DFT results

Compound, Space group, Theory, Result, expt.
NbTaCs2O6, P4/mmm, DFT-PBEsol, GH 123.5 GPa; isotropic Young's modulus in the Voigt–Reuss–Hill (VRH) scheme 303.6 GPa; C11 369.6 GPa; C12 96.07 GPa; C13 95.91 GPa, -
cubic perovskite HfSrO3, -, MACE-MPA-0 (machine-learned potential), GH 98.94 GPa; isotropic Young's modulus in the Voigt–Reuss–Hill (VRH) scheme 247.1 GPa; C11 333.0 GPa; C12 79.19 GPa; C44 83.70 GPa; Poisson's ratio νH in the Hill approximation 0.249, "HfSrO3 (orthorhombic perovskite, Pnma): shear modulus = 87.9 GPa (ceramic, 298 K, 91% dense, ultrasonic pulse-echo); HfSrO3 (perovskite, Pnma): Young's modulus = 194 GPa"
Al3Sc3YN7, I4mm, MACE-MPA-0 (machine-learned potential), ΔHf -1.47 eV per atom, -
WCu2Na2O6, C2/m, DFT-PBEsol, ΔHf -1.47 eV per atom, -